{"formula": "AuAgPd2Ca4", "sg": "R-3m", "xc": "r2SCAN", "mean atoms-in-molecules (AIM) basin volume for Ca [Å3]": 14.0, "mean atoms-in-molecules (AIM) basin volume for Pd [Å3]": 31.8, "mean atoms-in-molecules (AIM) basin volume for Ag [Å3]": 30.3, "mean atoms-in-molecules (AIM) basin volume for Au [Å3]": 33.3}